Computed values

| Compound | Symmetry | System | Functional | Remark | Calculated band gap [eV] | measured |
|---|---|---|---|---|---|---|
| Ni2RhSc | P4/mmm, #123 | - | optB86b-vdW | - | 0.00 | - |
| C15 V2Ta | Fd-3m, #227 | -1% uniaxial strain along [110] | HISS | - | 0.00 | unstrained V2Ta (C-15, Fd-3m): band gap 0 eV (a metal, no gap) |
| Au2Tl2Se3S | Amm2, #38 | +2.4% uniaxial strain along [010] | HISS | doubtful | 0.57 | - |
| GeSi4C5 | I-4, #82 | - | HLE17 | - | 2.34 | - |
| CrRh4CuGa2 | P4/mmm | - | HSE | - | 0.00 | - |
| W2GeSi3 | Amm2, #38 | - | GGA-PBEsol | - | 0.00 | - |
| Au3Hf | I4/mmm, #139 | - | HSE | - | 0.00 | - |
| BeS | P42/mnm | - | TASK | - | 4.54 | BeS (F-43m): band gap 5.5 eV |
| VNb3Se2 | P4mm, #99 | - | optB88-vdW | - | 0.00 | - |
| NbW3 | Pm-3n, #223 | - | HSE | - | 0.00 | - |
| RuMoV2 | Fm-3m, #225 | on the lattice of Nb2MoRu | LDA | - | 0.00 | - |
| In2Cu2S3Te | C2, #5 | +2.4% shear strain between [100] and [010] | r²SCAN | - | 0.32 | - |
| MoCaN2 | P63/mmc, #194 | - | WC | doubtful: the gap is so narrow that the bands may be crossed or inverted | 0.06 | - |
| MgCu2GeSe4 | I-42m | -1.5% uniaxial strain along [001] | GW (G0W0@HSE06) | - | 1.31 | - |
| cadmium metaarsenate | P-31m, #162 | - | GGA-PBEsol | - | 1.99 | - |
| YO2 | Immm, #71 | - | WC | - | 3.06 | - |